DFT results

crystal; symmetry; theory; remark; hole mass (harmonic mean over directions) [m_e]
ScIn3Te6; R3; r²SCAN+D3(BJ); doubtful: the gap is so narrow that the bands may be inverted; 0.549